First-principles data

Holes in SrGa<sub>2</sub>P<sub>2</sub> in R-3m was studied in HSE06 + spin-orbit coupling, where its thermoelectric power at 300 K and a carrier density of 1e+18 cm⁻³ equals 290 uV/K, its thermoelectric power at 300 K and a carrier density of 1e+19 cm⁻³ equals 121 uV/K and its thermoelectric power at 300 K and a carrier density of 1e+20 cm⁻³ equals 35 uV/K.